DFT results

zinc-blende CdTe (F-43m), Pb on Cd's site, charge 0, atom: Te with 3 Cd at 2.83 Å and 1 Pb at 3.10 Å, 3.1 Å from the defect by r2SCAN meta-GGA → net Bader charge on Te in the ground state -0.63 e, shift in the QTAIM atomic charge of Te from its value in the defect-free crystal -0.03 e